Simulation summary

- (203)[010] symmetric tilt GB in C11b-structure WSi₂: r²SCAN (remark: a lower structure may exist) shortest Si-Si contact 2.23 Å, smallest distance between an silicon atom and any tungsten atom 2.42 Å, shortest W-W contact 3.06 Å
- Σ5 (110)/(7-10)[001] asymmetric tilt grain boundary in diamond-cubic Si: r²SCAN minimum Si-Si separation 2.31 Å
- TiSi₂ (space group Fddd, No. 70), C54 structure, axes b < a < c, in tension along [011], other stresses relaxed: r²SCAN (remark: past the first instability in r2SCAN) shortest interatomic distance d(Si–Si) at the highest stress for pairs that were neighbours before straining 2.58 Å, longest Si–Si bond length at peak stress (bonds as defined in the unstrained crystal) 2.91 Å, min. Ti-Si distance at max. stress (neighbors defined at zero strain) 2.63 Å, largest separation of initially neighbouring titanium and silicon atoms at the highest stress reached 2.93 Å